{"compound": "β-Ga2O3 film (C2/m phase, (010) orientation, free-standing, 10 cation layers)", "system": "Miller indices based on a 12.2 × 3.0 × 5.8 Å unit cell, each surface carrying 3 extra O in peroxide form per 69 Å² cell", "method": "r2SCAN+rVV10", "remark": "not checked against measurements", "⟨d⟩ of peroxide O bound to 2 cations, surface [Å]": 2.01, "mean Bader charge of O in surface peroxide (O–O) units bound to 2 cations [e]": -0.70}